Hf₃PdPtZr₃ (R3) by PBEsol -> K_0 140 GPa
MgRhSc₂ (P4/mmm) by HSE12s -> K_0 75 GPa
Cs3TeO4F (I4/mcm) by r2SCAN -> K_0 24 GPa
TiNi7 (P-6m2) by PET-OMat-S (machine-learned potential) -> K_0 193 GPa
Zr5Zn2Al (I4/mmm) by HSE06 -> K_0 101 GPa
BaBi (P6̄m2) by PET-MAD-S 1.6 (machine-learned potential) (remark: doubtful) -> K_0 29 GPa
TaNb3N4 (Cm) by MACE-MPA-0 (machine-learned potential) -> K_0 351 GPa
wurtzite HgSe (P6₃mc) by Stillinger-Weber (force field) -> K_0 52 GPa; vs experiment: HgSe (zincblende, F-43m): bulk modulus 50 GPa
LaPSZn (R3̄m) by PBEsol -> K_0 67 GPa
Be₂Mg₃SSe₄ (I4̄m2) by PET-MAD-S 1.6 (machine-learned potential) -> K_0 58 GPa
Li₅Sc₄Zr (P4/mmm) by PET-OMAD-S (machine-learned potential) -> K_0 39 GPa
Ge₅SiY₆ (C2) by SevenNet-l3i5 (machine-learned potential) -> K_0 80 GPa
Ag₅Pd₄ (Immm) by MACE-MPA-0 (machine-learned potential) -> K_0 110 GPa
GeLiP (P6₃mc) by PET-MAD-S 1.6 (machine-learned potential) -> K_0 46 GPa
AgFPbTe (P4/nmm) by SOGGA -> K_0 62 GPa
TaPd (R-3m) by r2SCAN -> K_0 206 GPa